| formula | method | remark | result |
|---|---|---|---|
| S-site Ta in free-standing 2H-MoS₂ single layer | rev-vdW-DF2 | a lower bound, as the guest's own compounds aren't counted; not checked against measurements | E_f (q = 0, Mo-rich, μ_Ta = μ(bcc Ta)) 3.53 eV; E_f (q = 0, S-rich, μ_Ta = μ(bcc Ta)) 4.87 eV |
| Se_S–V_S complex with both defects in the same S plane of free-standing monolayer 2H-WS₂ | HSE06 | a lower bound, as the guest's own compounds aren't counted; not checked against measurements | E_form (neutral, W-rich, solid Se reservoir) 0.70 eV; E_form (neutral, S-rich, solid Se reservoir) 3.44 eV |
| free-standing ML β-ZrNCl containing one P_Cl point defect | HSE06 | not checked against measurements | formation energy when neutral (from black P and Cl2 gas) 4.62 eV |
| Zr_Mo + H adatom pair in a suspended 2H-MoSe₂ monolayer | HSE06 | the same atoms are lower as another defect; not checked against measurements | formation energy when neutral (from hcp Zr, H2 gas and bcc Mo) -0.27 eV |
| Y on Mo's site beside a vacancy of Te in free-standing monolayer 2H-MoTe2 | r2SCAN+rVV10 | not checked against measurements | formation energy when neutral (from hcp Y, bcc Mo and solid Te) 1.01 eV |